Computed values

Calculations on monoclinic Co3Ga4 (space group C2/m) with r2SCAN+rVV10 yield a density of states within about 0.4 eV of the Fermi level of 0.694 states/eV per atom.

Calculations on the Si_{Al} defect in cubic TiRhCuAl (space group F-43m) (1 out of 8) with r²SCAN yield a density of states within about 0.4 eV of the Fermi level of 0.626 states/eV per atom.

With r²SCAN, we obtain for a neutral Ga vacancy (next to 5 Ga) in BaIrGa6 (space group P4/mmm) (32-atom cell) a density of states within about 0.4 eV of the Fermi level of 0.424 states/eV per atom.

Calculations on orthorhombic MoRh2 (space group Cmcm) with HSE yield a density of states within about 0.4 eV of the Fermi level of 0.568 states/eV per atom.

With WC, we obtain for the Be_{In} defect in rock salt InSe (space group Fm-3m) (1 out of 16) a density of states within about 0.4 eV of the Fermi level of 0.403 states/eV per atom.

Calculations on the Mg_{Ca} defect in tetragonal SrCaNb2O6 (space group I-42m) (1 out of 4) with GGA-PBEsol yield a density of states within about 0.4 eV of the Fermi level of 0.304 states/eV per atom.

Calculations on the Sn_{Bi} defect (site 1 of 2) in rhombohedral LiIrBi2O6 (space group R3) (1 out of 8) with GGA-PBEsol yield a density of states within about 0.4 eV of the Fermi level of 0.432 states/eV per atom.

With MS-PBEl, we obtain for monoclinic Cu3AsS3Se (space group Cm) a density of states within about 0.4 eV of the Fermi level of 0.227 states/eV per atom.

Calculations on tetragonal SrPd2GaSi (space group P4/nmm) with r2SCAN+rVV10+SOC yield a density of states within about 0.4 eV of the Fermi level of 0.524 states/eV per atom.

With HSE, we obtain for cubic Cr3Al (space group Pm-3n) a density of states within about 0.4 eV of the Fermi level of 0.504 states/eV per atom.

Calculations on Hg substituting for Ga (site 3 of 3) in Sr2Ir3AgGa4 (space group C222) (1 in 12) with r²SCAN yield a density of states within about 0.4 eV of the Fermi level of 0.433 states/eV per atom.

Calculations on tetragonal Y2Pd6B (space group P4/mmm) with HSE yield a density of states within about 0.4 eV of the Fermi level of 0.291 states/eV per atom.

With r²SCAN, we obtain for the O_{C} defect in hexagonal Nb4ZnAlC2 (space group P-6m2) (1 out of 8) a density of states within about 0.4 eV of the Fermi level of 0.461 states/eV per atom.

Calculations on the Ga_{Mg}⁰ defect in tetragonal Mg2TiGa (space group P4/mmm) (32-atom host supercell) with HSE yield a density of states within about 0.4 eV of the Fermi level of 0.404 states/eV per atom.

With r2SCAN+SOC, we obtain for the Zr_{Ti} defect (next to 9 Pd and 5 Ti) in tetragonal Ti3Pd5 (space group P4/mmm) (1 out of 12) a density of states within about 0.4 eV of the Fermi level of 0.679 states/eV per atom.

With HSE, we obtain for hexagonal Ta4Cr3 (space group P6/mmm) a density of states within about 0.4 eV of the Fermi level of 0.545 states/eV per atom.

With HSE03, we obtain for hexagonal TiMoAlC (space group P6_3mc) a density of states within about 0.4 eV of the Fermi level of 0.355 states/eV per atom.

With HSE, we obtain for the Pt_{Au} defect (site 4 of 7) in orthorhombic Au13Cu3 (space group Amm2) (1 out of 26) a density of states within about 0.4 eV of the Fermi level of 0.227 states/eV per atom.

Calculations on the Cu_{Pd} defect (next to 6 Ag and 6 Pd) in trigonal PtPd2Ag3 (space group P-3m1) (8.33% Cu doping) with r²SCAN (remark: doubtful) yield a density of states within about 0.4 eV of the Fermi level of 0.565 states/eV per atom.

With rMS-RPBEl, we obtain for the Si_{C}⁰ defect (site 2 of 7) in monoclinic GeSi7C7Sn (space group Cm) (48-atom host supercell) a density of states within about 0.4 eV of the Fermi level of 0.075 states/eV per atom.

With BLYP, we obtain for the Au_{Ag}⁰ defect (next to 3 Ag, 6 Au and 3 In) in monoclinic Au5Ag4In3 (space group Cm) (36-atom host supercell) (remark: doubtful) a density of states within about 0.4 eV of the Fermi level of 0.265 states/eV per atom.

With PBEsol+D3, we obtain for SrCuBi (space group P4/nmm) a density of states within about 0.4 eV of the Fermi level of 0.179 states/eV per atom.

Calculations on the Fe_{Ni} defect (next to 3 Al, 1 Cu, 4 Hf and 3 Ni) in trigonal Hf2Ni3CuAl2 (space group P3m1) (16.7% Fe doping) with r²SCAN yield a density of states within about 0.4 eV of the Fermi level of 0.526 states/eV per atom.

Calculations on cubic Cd2Ge (space group Fm-3m) with LDA (VWN) yield a density of states within about 0.4 eV of the Fermi level of 0.289 states/eV per atom.